DFT results

A Zr-on-La substitution (Zr_La) in rock-salt LaAs (Fm-3m) (site fraction 1/27) was studied in revPBE, where its mean density of states in a window of roughly ±0.4 eV centred on EF equals 0.152 states/eV per atom.
Within PET-OMat-S+D3(BJ) (machine-learned potential), an ultrathin sheet of ordered Zr0.75Ti0.25Se2 (Pmm2) (2 layers thick) is found to have a cleavage energy Ecl of 0.40 J/m².